{"formula": "an isolated pair of neutral Mg and V atoms", "case": "lowest electronic state found, relative to the separate atoms", "xc": "scalar-relativistic PBE0", "remark": "not checked against measurements", "interatomic potential at 0.45 Å [eV]": 820.8, "interatomic potential at 0.5 Å [eV]": 599.6, "interatomic potential at 0.6 Å [eV]": 346.1, "interatomic potential at 0.7 Å [eV]": 219.5, "interatomic potential at 0.8 Å [eV]": 148.0, "interatomic potential at 0.9 Å [eV]": 99.66}
{"formula": "Ru substituting for W in amorphous W39Si23N38", "case": "arithmetic mean over sites", "xc": "r²SCAN", "remark": "not checked against measurements; a learned potential made the glass; sites were chosen for an easy hop of the host's atom", "barrier to jump into a neighbouring W vacancy [eV]": 1.22}
{"formula": "reaction NH2OH + SiH2(SiH3)2 → SiH(ONH2)(SiH3)2 + H2 in aqueous solution", "case": "purely implicit solvation in pure water, undissociated molecules at 1 M", "xc": "PBE0-D3(BJ)/SMD//B3LYP-D4", "remark": "checked against only a few measurements", "reaction Gibbs energy Δ_rG at 25 °C [kJ/mol]": -25.8}
{"formula": "wurtzite AlN:In with 25% cation substitution and In columns running along the c axis", "case": "stress-free Al36In12N48 supercell, lowest-barrier unconstrained polarization reversal pathway found in 48 f.u.", "xc": "PBEsol", "remark": "not checked against measurements", "polarization switching barrier [meV per formula unit]": 93.6}